Computed values

rhombohedral GeTe, Ga-for-Ge substitution, 1-in-16 replacement by r²SCAN => a 4.176 Å, c lattice constant 11.06 Å, mean distance between the dopant and its 6 nearest neighbours 3.038 Å, relative change in volume per atom -0.622 %